{"formula": "MgTa2Rh4Ir4", "sg": "P4/mmm", "xc": "GGA-PBE", "total magnetic moment per atom [μ_B/atom]": 0.00}
{"formula": "FeOF", "sg": "Cm", "xc": "HSE", "total magnetic moment per atom [μ_B/atom]": 0.00}